Computed values

According to GGA-PBEsol, MgTi2Sn in P4/mmm (on the lattice of MgSc2Sn) (remark: doubtful) has a density of states within about 0.2 eV of the Fermi level of 1.353 states/eV per atom, a mean Fermi velocity of 2.279 10⁵ m/s and a largest spin moment on one atom of 0.000 μB.